| crystal | symmetry | method | remark | energy of mixing from K2ScInO4 and Cs2ScInO4 in the P2/m structure [meV/atom] |
|---|---|---|---|---|
| triclinic Cs1 In1 K1 O4 Sc1 | P-1 | TPSS | doubtful: it includes the strain energy of another functional's geometry | 19.17 |